Calculated properties

Q: What does transition-state theory on r2SCAN+rVV10 with RPBE's prefactor give for Ir adatom at a close-packed Ni(100) step (remark: this method missed its lab check on barriers; the adatom is metastable, as it's lower once it enters or rearranges the surface)?
A: The hop frequency per pathway for crossing the descending step at 25 °C is 2.1e-18 s⁻¹, the hop frequency per pathway for crossing the descending step at 100 °C is 2.4e-12 s⁻¹, the hop frequency per pathway for crossing the descending step at 250 °C is 1.8e-05 s⁻¹ and the hop frequency per pathway for crossing the descending step at 400 °C is 0.12 s⁻¹.

Q: What does binary-encounter-Bethe (BEB) theory on G0W0 levels//ωB97X-D3(BJ) give for gaseous VHEt3 (name: triethylhydridovanadium) (remark: not checked against measurements)?
A: The total electron ionization cross section at 8 eV is 0.00692 Å², the total electron ionization cross section at 10 eV is 0.332 Å², the total electron ionization cross section at 12 eV is 1.34 Å², the total electron ionization cross section at 15 eV is 3.88 Å², the total electron ionization cross section at 20 eV is 9.34 Å² and the total electron ionization cross section at 30 eV is 17.0 Å².

Q: What does HSE06 at r2SCAN's lattice give for an arsenic-for-silicon substitution neighboring a sulfur-for-carbon substitution in 4H-SiC (4H polytype, charge +1, C3v symmetry, atom: the defect's S, with 3 Si and 1 As as neighbours)?
A: The Einstein frequency along the stiffest axis (all other atoms fixed) is 425 cm-1.

Task: estimate the r2SCAN+rVV10 result for the band of the rock of CH3 bonded to Ga (mixed with the motion of the slab's own bonds; 4 modes per cell) at the reacting site after the step O-SiMe3* + GaMe3 → O-GaMe2* + SiMe4 (earlier: SiMe3(NMe2) binds at O-H and loses NMe2 as HNMe2) on Q³ α-cristobalite SiO2(101) surface (4.9 SiOH nm⁻²) (in-plane cell area of 1.6 nm²) (remark: such values missed their lab check in r2SCAN+rVV10; the product may have lower forms; less sure, as it couples to atoms that were held).
Answer: harmonic wavenumber of the lowest mode in the band 713 cm-1, harmonic frequency ω of the band's highest-frequency mode 775 cm-1, harmonic wavenumber for polarization perpendicular to the surface 770 cm-1 and harmonic wavenumber for an electric field parallel to the surface 732 cm-1

Task: estimate the optB88-vdW//rev-vdW-DF2 result for the reaction SiHCl3* → SiHCl2* + Cl* on Si-terminated tetragonal MoSi2(112) precovered with 3.6 (Cp) per nm² (1.65 nm² cell) (remark: the same calculation in rev-vdW-DF2 missed its lab check on clean surfaces' barriers; the layer rearranges into a higher form than its reference, and a lower one may exist; the barrier may be too high, as the path starts above the reactants' lowest state; the search may have missed a lower arrangement of the layer; DFT didn't follow the whole path).
Answer: ETS − E(separately adsorbed products) 1.77 eV

Task: estimate the r2SCAN on r2SCAN+rVV10 geometries result for the reaction W-O + H2O → W-OH + H-O of one molecule with one W-O bond in vitreous WO3 (for one representative 1.83 Å W–O bond, attacked W coordinated by 6 O, leaving O by 2 W, W–O–W angle 112°) (remark: barely checked against measurements; a learned potential made the glass; other bonds change too; its cells are open ones, with large voids; probably about 0.2 eV too low, to judge by coupled cluster on molecules; the search is unsure in glasses with a metal; includes the molecule's move from another atom, where it may react more easily; the attacked bond doesn't fully break).
Answer: E_act with respect to the molecule's most favorable state next to the bond 1.71 eV

Q: What does RPBE on rescaled PBEsol geometries give for the Mo solute atom at the (111) surface of Ir [Fm-3m] (substitutional Mo in the topmost Ir layer at the base of a close-packed step (type B, triangular microfacet), Mo–Mo spacing 8.1 Å along the step, unreconstructed vicinal (332) with 12.5 Å terraces)?
A: The μ(Mo) is 0.0 μB.

Q: What does PBEsol on HSE06 geometries give for N on O's site next to N on O's site in rutile GeO2 [P42/mnm] (charge 0, spin 1, about C2h symmetry, nucleus: Ge with 5 O at 1.88 to 1.89 Å and 1 N at 1.94 Å, 1.94 Å from the atom with the most spin, mean of 2 alike)?
A: The nuclear quadrupole coupling constant CQ of ⁷³Ge is -15.0 MHz and the Voronoi spin population of the atom is -0.006 electrons.

Q: What does DD-PBE0 on HSE06 geometries give for a lithium-for-aluminum substitution neighboring a titanium-for-aluminum substitution in wurtzite AlN [P63mc] (charge +1, spin 1, about C1 symmetry, nucleus: Ti with 4 N at 1.84 to 1.94 Å, part of the defect, 5.0 Å from the atom with the most spin) (remark: not checked against measurements; the ground state is unsure; the sign means little, as η is near 1)?
A: The nuclear quadrupole coupling constant CQ of ⁴⁷Ti is 20.2 MHz.

Q: What does r2SCAN on r2SCAN+rVV10 geometries give for a Cl atom (in Cl4W; bonded to W) of reacted WCl5 (split into Cl4W (on Ni and Si) and Cl (on Si)) on bare, unpassivated NiSi(010) (space group No. 62, Pnma setting, b shortest) (adsorption density 0.89 nm⁻²) (remark: the thin slab distorts; the surface is metastable, as it has a lower form; other products may be lower; a charge-transfer final state, so the main line may lie higher)?
A: The final-state Bader charge of Cl, including the core-hole charge is 0.03 e and the adsorbate Bader electron gain in the core-hole state (overstates charge transfer) is 0.86.

Q: What does rev-vdW-DF2 give for dmbd adsorbed on Al/Ru-terminated RuAl(110) (dmbd: 2,3-dimethylbutadiene) (remark: this method missed its lab check)?
A: The adsorption energy, with more negative values meaning stronger binding is -2.27 eV and the formation energy with CH4(g) and H2(g) as reference states is 3.54 eV.

Q: What does DFT-PBEsol give for (Ga, V)-codoped t-Hf0.5Zr0.5O2 (P42/nmc) with dopants on 9.38% and 9.38% of cation sites, respectively (fully relaxed Hf13Zr13Ga3V3O64 supercell, one special quasi-random structure) (remark: the same calculation in r2SCAN+rVV10 missed its lab check; the tetragonal cell is distorted, and is tetragonal only on average)?
A: The energy relative to the polar orthorhombic Pca2_1 phase is -36.0 meV per formula unit.

Q: What does PBEsol on rescaled r2SCAN geometries give for interstitial F in MoC [P-6m2] (under 1 bar of F2, if no compound forms) (remark: not checked against measurements)?
A: The base-10 logarithm of the solid solubility of fluorine at 100 °C in atoms per matrix atom is -35.6, the base-10 logarithm of the solid solubility of fluorine at 400 °C in atoms per matrix atom is -21.6 and the base-10 logarithm of the solid solubility of fluorine at 800 °C in atoms per matrix atom is -15.0.

Q: What does harmonic transition-state theory on r2SCAN+rVV10//rev-vdW-DF2 give for the reaction TiCpCl3* → TiCpCl2* + Cl* on Al-terminated γ-TiAl(110) precovered with 17.5 Al per nm² (1.37 nm² cell) (remark: the same calculation in rev-vdW-DF2 missed its lab check on clean surfaces' barriers; the energy of spin polarization is rev-vdW-DF2's; the slab's lower magnetic state isn't used; may be too fast, as any rise to the separated fragments isn't counted)?
A: The log10 γ at 300 °C, γ = reaction probability per gas-surface collision is 0.0.

Task: estimate the DD-PBE0 on HSE06 geometries result for a calcium-for-gallium substitution neighboring a manganese-for-gallium substitution in wurtzite GaN (charge 0, spin 3/2, about Cs symmetry, nucleus: Ga with 4 N at 1.94 to 2.03 Å, 3.15 Å from the atom with the most spin).
Answer: ⁶⁹Ga quadrupole coupling constant 19.8 MHz and Voronoi spin population of the atom 0.005 electrons

Q: What does PBEsol on HSE06 geometries give for an aluminum-for-silicon substitution neighboring a nitrogen-on-oxygen antisite in Si2N2O [Cmc21] (charge 0, spin 1, about C1 symmetry, nucleus: N with 3 Si at 1.70 to 1.74 Å, 2.73 Å from the atom with the most spin)?
A: The a_iso(¹⁴N) is 3.26 MHz, the axial part b of the ¹⁴N hyperfine interaction (A∥ = a_iso + 2b) is 2.32 MHz, the quadrupolar coupling constant CQ for nitrogen-14 is -1.60 MHz and the Voronoi spin population of the atom is 0.085 electrons.

Q: What does r2SCAN-D4//ωB97X-D3(BJ) give for Ti(CH3)Cl3 + N2H4 → Ti(NH2NH)(CH3)Cl2 + HCl (gas-phase protonolysis) (remark: the same calculation in ωB97M-V missed its lab check on activation energies; the saddle lies below the separated products)?
A: The enthalpic barrier at 298 K from infinitely separated reactants along the singlet reaction path is -11.2 kJ/mol.

Task: estimate the r2SCAN+rVV10 on rescaled rev-vdW-DF2 geometries result for Al-terminated NiAl(100) with subsurface interstitial H (weakest-bound H at 10.6 atoms/nm² (7/cell), most stable subsurface site at depth ≤ 2.15 Å, others still adsorbed) (remark: the same calculation in rev-vdW-DF2 missed its lab check on pure metals).
Answer: ΔE relative to on-surface H 0.59 eV

Task: estimate the HSE06 on r2SCAN geometries result for an extra Co atom in borophosphosilicate glass with three B and two P to 14 Si (charge +1, mean over cells) (remark: not checked against measurements; the glass is a bond-switching model).
Answer: activation barrier for moving 10 Å from the ground-state site 1.77 eV

Q: What does PBEsol on HSE06 geometries give for a zinc-for-lanthanum substitution in hexagonal La2O3 [P-3m1] (charge +2, spin 3/2, about C3v symmetry, nucleus: La with 7 O at 2.32 to 2.78 Å, 5.33 Å from the atom with the most spin, mean of 3 alike) (remark: a lower, rearranged state exists; the ground state is unsure)?
A: The Voronoi spin population of the atom is 0.002 electrons.

Q: What does DFT-HSE06 give for a hafnium-for-magnesium substitution in periclase (MgO) (net magnetization 1 μB (q = +1), 2 μB (q = 0)) (remark: such energies were too low in their lab check)?
A: The vertical electron photoionization energy of the defect in charge state 0 is 1.44 eV and the Eem for hole capture at q = 0 (vertical, if radiative) is 5.10 eV.

Q: What does DFT-HSE06 give for O_i near the a-Al2O3/a-In3GaZn2O8 interface (0.3 Å from interface 1 on the a-Al2O3 side, q = 0: 3 Al neighbours, q = -2: 3 Al + 1 In neighbours) (remark: one site in one model; shallow levels aren't counted; the defect moves or rebonds away from this site)?
A: The stable charge state at the a-In3GaZn2O8 VBM is 0.00 e and the stable defect charge for the Fermi level at the bottom of the conduction band of amorphous In3GaZn2O8 is -2 e.

Task: estimate the RPBE result for Mo diffusion along the (21-31) twin boundary in hcp Ru (remark: the same calculation in r2SCAN missed its lab check).
Answer: relative energy of substitutional Mo, referenced to the most stable Mo state there 0.00 eV, relative energy of the substitutional Mo–vacancy pair on Ru sites, referenced to the most stable Mo state there 1.24 eV and relative energy of the Mo interstitial or interstitialcy, referenced to the most stable Mo state there 1.55 eV

Q: What does r2SCAN-D4/SMD//B3LYP-D4 give for the aqueous cleavage of the Si-N bond of Si(NH2)(OH)2-N(SiH3)2 (a cluster model of silicon nitride) by H2PO4⁻ (3 further explicit waters, etchant at 1 mol/L, associative path) (remark: this method missed its lab check)?
A: The complexation free energy at 25 °C (reactant complex minus separated reactants) is -5.7 kJ/mol, the ΔG‡(TS1) vs. separated reactants (Si–O formation, 25 °C) is 16.4 kJ/mol, the relative Gibbs energy of intermediate 1 (adduct, 25 °C, separated reactants = 0) is -21.6 kJ/mol, the Gibbs free energy of the second transition state (H transfer) relative to the separated reactants at 25 °C is 3.9 kJ/mol, the G(INT2, adduct) − G(separated reactants) at 25 °C is 8.2 kJ/mol and the ΔG‡ for Si-N bond cleavage via TS3 measured from the separated reactants at 25 °C is 12.6 kJ/mol.

Q: What does r2SCAN+rVV10 give for the reaction Si-O + CH3OH → Si-OCH3 + H-O of one molecule with one Si-O bond in phosphosilicate glass with one P to eight Si (modelled as Si32P4O74) (at one 1.61 Å bond picked as typical, with the attacked Si bonded to 4 O, and the leaving O to 2 Si at an angle of 132° to the bond, before the molecule comes) (remark: the glass is a bond-switching model)?
A: The q_Bader(attacked Si) is 3.27 e and the AIM charge on the departing oxygen atom is -1.63 e.

Task: estimate the DFT-r2SCAN result for the fluorine-on-oxygen substitutional defect in amorphous indium-gallium-zinc oxide (In:Ga:Zn molar ratio of 1:2:1) (O site originally coordinated by Ga (1.84 Å), Zn (1.92 Å) and In (2.10 Å)) (remark: a learned potential made the glass; not checked against measurements; one site in one model; one of its charges may have a lower form; in a larger cell the conduction band may take its electrons; includes a lasting rearrangement of the glass).
Answer: (1+/1−) CTL below the CBM -0.78 eV

Task: estimate the r2SCAN+rVV10//rev-vdW-DF2 result for CN adlayer on the Al-terminated Ni2Al3 (10-11) facet (in-plane cell area 1.21 nm²) (remark: not checked against measurements; the surface itself rearranges; may be far too high, as forms that rebuild the surface were set aside).
Answer: integral formation energy per adsorbate at 10.8 nm⁻² coverage, vs. CH4(g), NH3(g) and H2(g) 2.86 eV

Q: What does DD-PBE0 on HSE06 geometries give for an indium-for-gallium substitution neighboring a magnesium-for-gallium substitution in β-Ga2O3 [C2/m] (charge +1, spin 1, on the Ga site with 6 O at a mean 2.00 Å and the Ga site with 6 O at a mean 2.00 Å, about C1 symmetry, nucleus: In with 6 O at 2.07 to 2.20 Å, part of the defect, 3.66 Å from the atom with the most spin) (remark: the isotropic part lacks core polarization)?
A: The indium-115 isotropic HFC constant is -3.15 MHz and the ¹¹⁵In dipolar hyperfine coupling T (A∥ = A_iso + 2T) is 0.29 MHz.

Q: What does CCSD(T)//ωB97X-D3(BJ) give for the gas-phase dissociative electron attachment e⁻ + Fe(C4H6)(CO) → Fe(C4H6)⁻ + CO (ligand: butadiene) (remark: not checked against measurements; some of this molecule's thresholds have a large triples correction; a ground state's spin is unsure)?
A: The thermochemical onset at 0 K is 1.27 eV.

Task: estimate the RPBE//rev-vdW-DF2 result for CHCHCHCHCCH adsorbed on W(110) (remark: the same calculation in rev-vdW-DF2 missed its lab check).
Answer: formation energy with CH4(g) and H2(g) as reference states 5.33 eV

Task: estimate the RPBE on r2SCAN+rVV10 geometries result for a shorted capacitor of polar (Pca21) HfO2 (111) between Ru(0001) electrodes (6 cation planes thick, hcp Ru strained to fit the film, abrupt single-domain model, polarization counted from cubic fluorite, with 1/2 O removed for each outermost cation at its top interface, polarized toward the top interface) (remark: not checked against measurements; includes any change in the interface's reconstruction).
Answer: formation energy of the O-deficient interface from the stoichiometric one, referenced to O2 at 0 K without correction 3.10 eV per O removed

Q: What does HSE06 on r2SCAN geometries give for an In atom (neighbours O at 2.11, 2.12, 2.14, 2.17 and 2.28 Å; nearest metal Ga at 3.11 Å; 4.2 Å from the defect) at an O vacancy with one H 2.3 Å away (charge 0; as H on metal; the missing O was bonded to 2 In and 1 Ga; the metals nearest to the vacant site are Ga at 1.7 Å, In at 1.8 Å, In at 2.5 Å, Ga at 2.9 Å and Zn at 3.1 Å) in amorphous InGaZnO_x (In/Ga/Zn molar ratio 2/3/1) (remark: a learned potential made the glass; this form is never the stable one in HSE06)?
A: The site-projected s spin magnetisation (PAW sphere) is 0.002 electrons, the p-electron spin moment of the atom within its PAW sphere is 0.001 electrons and the nd↑ − nd↓ in the atom's PAW sphere is 0.000 electrons.